Q: What does hybrid DFT (HSE06) give for LuScSiO5 in C2/c?
A: The calculated least direct gap is 6.31 eV.

Task: estimate the DFT (r2SCAN) result for SnGeO4 in P-421m.
Answer: mean surface energy of the equilibrium shape 1.19 J/m², share of the equilibrium shape on its main form of face 58 %, flatness of the equilibrium shape 1, elongation of the equilibrium shape 1.209, sphericity of the equilibrium shape 0.92 and formation energy of a 5 nm particle -1.699 eV per atom

Task: estimate the DFT (r2SCAN) result for the (1-21) surface plane of Fe13Ge2 in P-1.
Answer: surface energy 2.15 J/m²

Q: What does DFT (r2SCAN) give for the (101) surface plane of Ti2Nb2C3 in C2/m?
A: The work function is 4.16 eV.

Q: What does HSEsol give for FeGa2F9 in P-3c1?
A: The largest atomic moment is 4.12 μB, the magnetisation is 0.00 T and the lead of parallel spins over the best other order is -2 meV per magnetic atom.

Task: estimate the HSE06+D3 result for ordered Mg0.5Cd0.5SnP2 in I-4.
Answer: formation energy -0.25 eV per atom

Q: What does r2SCAN+rVV10 give for the (110) surface plane of CsPbBr3 in Pnma (remark: perhaps lowered by a distortion)?
A: The surface energy is 0.26 J/m².

Q: What does r2SCAN+rVV10 give for Sc2InSe4 in Cmcm?
A: The elongation of the equilibrium shape is 1.08, the flatness of the equilibrium shape is 1.168, the mean surface energy of the equilibrium shape is 0.55 J/m², the formation energy of a 5 nm particle is -1.398 eV per atom and the sphericity of the equilibrium shape is 0.92.